First-principles data

DFT-r2SCAN gives gallium(III) oxide (No. 167) (corundum-type, under pure shear stress along [-1100] on (0001)) a d(Ga–O) of the most stretched bond at shear strain γ = 0% of 2.076 Å, a d(Ga–O) of the most stretched bond at shear strain γ = 1.4% of 2.093 Å, a d(Ga–O) of the most stretched bond at shear strain γ = 3.5% of 2.120 Å, a d(Ga–O) of the most stretched bond at shear strain γ = 7% of 2.172 Å, a d(Ga–O) of the most stretched bond at shear strain γ = 10.5% of 2.235 Å and a d(Ga–O) of the most stretched bond at shear strain γ = 14% of 2.308 Å.